AlN (P6_3mc), WZ, (11-20)[0001] shear loading, other σ_ij = 0 by r2SCAN -> relative volume change at 1.4% shear strain 0.0 %, relative volume change at 3.5% shear strain 0.0 %, relative volume change at 7% shear strain -0.1 %, relative volume change at 10.5% shear strain -0.2 %, relative volume change at 14% shear strain -0.3 %, relative volume change at 17.5% shear strain -0.5 %
Al2O3 (R-3c), corundum-type structure, in shear on (01-12) along [0-111], other stresses relaxed by r2SCAN -> relative volume change at 18.4% shear strain 2.5 %, relative volume change at 18.8% shear strain 3.0 %, relative volume change at 19.2% shear strain 7.2 %, relative volume change at 21% shear strain 9.5 %
CoSi2 (Fm-3m), CaF2-type, tensile loading along [111] at a fixed hydrostatic tensile stress of 2 GPa, remaining stresses relaxed, σ and ε referenced to the hydrostatic state by r2SCAN (remark: the structure may change to another form before the highest stress) -> volume change at 22.5% tensile strain 10.8 %
Ta (Im-3m), under a constant hydrostatic tension of 2 GPa, in tension along [111], other stresses relaxed, stress and strain counted from the hydrostatic state by r2SCAN (remark: the structure may change to another form before the highest stress; past the first instability in r2SCAN) -> volume change at 35% tensile strain 13.7 %, volume change at 37.5% tensile strain 14.8 %, volume change at 40% tensile strain 15.8 %, volume change at 42.5% tensile strain 16.2 %
Ge (Fd-3m), ordered alloy with Sn on 1 of 2 Ge sites, neutral GeSn cell of symmetry F-43m, in tension along [111], other stresses relaxed by r2SCAN -> volume change at 1% tensile strain 0.7 %, volume change at 2.5% tensile strain 1.7 %, volume change at 5% tensile strain 3.4 %, volume change at 7.5% tensile strain 5.3 %, volume change at 10% tensile strain 7.3 %, volume change at 12.5% tensile strain 9.2 %
MoSi2 (I4/mmm), C11b structure, [100] tension at a constant hydrostatic pressure of 8 GPa, other stress components relaxed, stress and strain relative to the hydrostatic state by r2SCAN -> volume change at 1% tensile strain 0.6 %, volume change at 2.5% tensile strain 1.5 %, volume change at 5% tensile strain 3.0 %, volume change at 7.5% tensile strain 4.5 %, volume change at 10% tensile strain 6.0 %, volume change at 12.5% tensile strain 7.5 %
Rh (Fm-3m), in compression along [111], other stresses relaxed by r2SCAN (remark: run without spin, though a magnetic state lies lower at the highest stress; past the first instability in r2SCAN) -> ΔV/V_0 at a compressive strain of 17% -0.1 %, ΔV/V_0 at a compressive strain of 18% 2.7 %
Cu (Fm-3m), under a constant hydrostatic pressure of 8 GPa, in tension along [100], other stresses relaxed, stress and strain counted from the hydrostatic state by r2SCAN (remark: past the first instability in r2SCAN) -> volume change at 40% tensile strain 21.2 %, volume change at 42.5% tensile strain 23.0 %, volume change at 45% tensile strain 24.8 %, volume change at 47.5% tensile strain 26.6 %
TiN (Fm-3m), uniaxial tension along [111] superimposed on a constant hydrostatic pressure of 4 GPa, other stress components relaxed, stress and strain relative to the hydrostatic state by r2SCAN (remark: past the first instability in r2SCAN) -> volume change at 17.5% tensile strain 10.3 %, volume change at 20% tensile strain 12.1 %, volume change at 22.5% tensile strain 13.9 %, volume change at 25% tensile strain 15.8 %, volume change at 27.5% tensile strain 17.7 %, volume change at 30% tensile strain 19.8 %
Si (Fd-3m), uniaxial tension along [111] superimposed on a constant hydrostatic tensile stress of 2 GPa, other stress components relaxed, stress and strain relative to the hydrostatic state by r2SCAN -> volume change at 1% tensile strain 0.7 %, volume change at 2.5% tensile strain 1.8 %, volume change at 5% tensile strain 3.6 %, volume change at 7.5% tensile strain 5.6 %, volume change at 10% tensile strain 7.7 %, volume change at 12.5% tensile strain 9.9 %
GaAs (F-43m), ordered alloy with zinc at a site fraction x = 1/8 on the gallium sublattice, charge-neutral Ga7ZnAs8 cell with F-43m symmetry, under [111] uniaxial tensile stress, remaining stresses zero by r2SCAN -> volume change at 15% tensile strain 10.4 %, volume change at 16.5% tensile strain 11.9 %, volume change at 17.5% tensile strain 12.8 %, volume change at 18.8% tensile strain 14.1 %, volume change at 20% tensile strain 15.6 %
NiAl (Pm-3m), in tension along [100], other stresses relaxed by r2SCAN (remark: past the first instability in r2SCAN) -> volume change at 40% tensile strain 11.8 %, volume change at 42.5% tensile strain 13.4 %, volume change at 45% tensile strain 15.1 %, volume change at 47.5% tensile strain 16.7 %, volume change at 50% tensile strain 18.4 %, volume change at 52.5% tensile strain 20.1 %
GaN (P6_3mc), WZ, (11-22)[11-2-3] shear loading, other σ_ij = 0 by r2SCAN -> relative volume change at 21% shear strain -0.9 %, relative volume change at 23.2% shear strain -1.3 %, relative volume change at 24.5% shear strain -1.6 %, relative volume change at 26.2% shear strain -2.1 %, relative volume change at 28% shear strain -3.0 %
SiO2 (P3_121), α-quartz prototype, biaxial tensile loading, ε_xx = ε_yy, σ_zz = 0, z ⊥ (0001) by r2SCAN (remark: past the peak, where the crystal may have given way; past the first instability in r2SCAN) -> volumetric strain under a biaxial strain of 40% 15.8 %
C (Fd-3m), under a constant hydrostatic pressure of 4 GPa, in tension along [100], other stresses relaxed, stress and strain counted from the hydrostatic state by r2SCAN -> volume change at 15% tensile strain 14.0 %, volume change at 17.5% tensile strain 16.8 %, volume change at 20% tensile strain 19.9 %, volume change at 22.5% tensile strain 23.0 %, volume change at 25% tensile strain 26.2 %, volume change at 27.5% tensile strain 29.6 %
Si3N4 (P6_3/m), beta-Si3N4 lattice, one-dimensional strain perpendicular to the (10-10) planes, laterally clamped by r2SCAN -> volume change at 18% tensile strain 18.0 %, volume change at 19.5% tensile strain 19.5 %, volume change at 20.2% tensile strain 20.2 %, volume change at 21% tensile strain 21.0 %, volume change at 21.8% tensile strain 21.7 %, volume change at 22.5% tensile strain 22.5 %
InP (F-43m), under [210] uniaxial tensile stress by r2SCAN -> volume change at 1% tensile strain 0.4 %, volume change at 2.5% tensile strain 0.9 %, volume change at 5% tensile strain 1.9 %, volume change at 7.5% tensile strain 2.8 %, volume change at 10% tensile strain 3.7 %, volume change at 12.5% tensile strain 4.5 %
CdTe (F-43m), pure shear stress on the (111) plane in the [11-2] direction by r2SCAN -> relative volume change at 21% shear strain -1.7 %, relative volume change at 24.5% shear strain -2.3 %, relative volume change at 28% shear strain -3.0 %, relative volume change at 31.5% shear strain -3.9 %, relative volume change at 35% shear strain -4.8 %, relative volume change at 38.5% shear strain -5.7 %
HfO2 (P2_1/c), baddeleyite, a < b < c, β = 100°, compressive load ∥ [010], other σ_ij = 0 by r2SCAN (remark: past the first instability in r2SCAN) -> ΔV/V_0 at a compressive strain of 10% -3.0 %
RuSi (Pm-3m), under [111] uniaxial tensile stress by r2SCAN (remark: past the first instability in r2SCAN) -> volume change at 25% tensile strain 10.0 %, volume change at 27.5% tensile strain 10.9 %, volume change at 30% tensile strain 11.9 %, volume change at 32.5% tensile strain 12.8 %
Al3Ta (I4/mmm), D022 structure, in tension along [001], other stresses relaxed by r2SCAN -> volume change at 15% tensile strain 12.0 %
Mo (Im-3m), pure shear stress on the (112) plane in the [11-1] direction by r2SCAN -> relative volume change at 1.4% shear strain 0.0 %, relative volume change at 3.5% shear strain 0.1 %, relative volume change at 7% shear strain 0.2 %, relative volume change at 10.5% shear strain 0.5 %, relative volume change at 14% shear strain 0.9 %, relative volume change at 17.5% shear strain 1.3 %
Ir (Fm-3m), uniaxial strain ⊥ (110), zero transverse strain by r2SCAN -> volume change at 1.2% tensile strain 1.2 %, volume change at 3% tensile strain 3.0 %, volume change at 6% tensile strain 6.0 %, volume change at 9% tensile strain 9.0 %
TiSi2 (Fddd), C54 structure, axes b < a < c, in tension along [010], other stresses relaxed by r2SCAN -> volume change at 15% tensile strain 12.2 %, volume change at 17.5% tensile strain 14.2 %, volume change at 20% tensile strain 16.0 %, volume change at 22.5% tensile strain 17.7 %